Calculated properties

Task: estimate the r2SCAN+U result for SrLaTi2O6 (I-42m).
Answer: states at the Fermi level 0.20 per eV per atom